Simulation summary

NH2/NH-terminated amorphous Si3N4 (4.3 NH2/nm², 4.3 NH/nm²), reaction [C6H4N3]* + Ru(EtCp)2 → EtCp* + [C6H4N3]Ru(EtCp) (Ru(EtCp)2 = bis(ethylcyclopentadienyl)ruthenium) at a full inhibitor layer of benzotriazole (bound by benzotriazole + NH2* → C6H4N3* + NH3; 3.4 per nm²), less one molecule per cell,, supercell area 1.16 nm², p_gas = 10 Pa by transition-state theory on rev-vdW-DF2//r²SCAN+rVV10 (remark: not checked against measurements; from a constrained structure, not a true saddle; its edge-sharing tetrahedra may be unusually reactive; one patch of a glass that a learned potential made; the slab has a lower form; with estimated vibrations) → base-10 logarithm of the unimolecular rate constant from the adsorbed state in s⁻¹ at 250 °C -37.9
a-Al2O3 with an OH site density of 7.2 sites/nm², (dimethylamino)dimethyl(3,3,3-trifluoropropyl)silane adsorbed, supercell area 1.11 nm², p_gas = 10 Pa by transition-state theory on ωB97M-V//r²SCAN+rVV10 (remark: not checked against measurements; one patch of a glass that a learned potential made; the slab has a lower form) → log10 θeq of the intact molecule at 250 °C, neglecting reactions -3.0
C15 Al2Sc by r²SCAN + spin-orbit coupling (remark: not checked against measurements) → ρ₀λ figure of merit in the constant-mean-free-path approximation 13.9 ×10⁻¹⁶ Ω m²
gaseous InFI, name: fluoroiodoindium by ωB97M-V without VV10//ωB97X-D3(BJ) (remark: not checked against measurements) → isotropic static electronic polarizability 11.5 Å³
S substituting for Ti at the coincidence interface of C54 TiSi2(001) with two sheets of graphene, substituting on the most open Ti site, one solute atom per 0.59 nm², matched at 1:4 surface cells, rotated by 0.1°, graphene strained by -2.8% and -3.4%, with a the shortest axis and c the longest by r²SCAN+rVV10 (remark: not checked against measurements; an idealized interface, with no sites tried inside the graphene; the solute relaxes over 1 Å off that site) → segregation energy relative to a substitutional site in bulk TiSi2 (negative = favorable segregation) -2.68 eV
bare Cu(111), C atom (bonded to 2 H, C and Al; one of 2 alike) of intact adsorbed AlEt3, coverage 1.14 per nm² by PBEsol ΔSCF on r²SCAN+rVV10 geometries (remark: not checked against measurements) → core-level C 1s binding-energy shift (relative to C bonded to 2 H, C and Al in gaseous AlEt3, after adding the adsorbate-free surface's work function) -1.44 eV
an antiparallel bilayer of HfS2 sliding from AbC AcB to AbC BaC stacking, under a vertical pressure of 1 GPa, sites lettered from the bottom, anions in capitals by rev-vdW-DF2 (remark: not checked against measurements) → cell parameter a (kept at the isolated-layer value) 3.617 Å, change in the electrostatic potential step (top vacuum minus bottom vacuum) -100.2 mV, magnitude of ΔP_2D/2 on switching (out-of-plane dipole per unit area) 0.443 pC/m, C11 (2D, monolayer) 83.9 N/m, C12 (2D, monolayer) 14.4 N/m
TaCl4(OH2) + Cl⁺ + 2e⁻ channel in the electron ionization of gas-phase TaCl5(OH2) by r²SCAN-D4//ωB97X-D3(BJ) (remark: not checked against measurements) → thermodynamic energy threshold E_thr at 0 K 16.89 eV